Simulation summary

a-InGaZnO (In:Ga:Zn = 1:3:2), In atom (bonded to 6 O at 2.09 to 2.47 Å), sample 6, generated by quenching, no defect introduced; HSE06 on r2SCAN geometries (remark: such values missed their lab check, which had only other elements; a learned potential made the glass); C_Q (e²qQ/h) of ¹¹⁵In 266 MHz
[Co(C5H7NO4)(H2O)3] in water, octahedral, quartet, ligand bound by 1 amine N and 2 carboxyl O; ligand, in any protonation state: L-glutamate; B3LYP-D4/C-PCM with no outer waters; shortest Co–ligand bond distance among the carboxyl O donors 2.059 Å; largest distance from Co to a coordinated carboxyl O atom 2.078 Å; Co-N(amino) bond length 2.130 Å; shortest bond distance between cobalt and an aqua ligand 2.163 Å; longest Co–O(H2O) bond 2.180 Å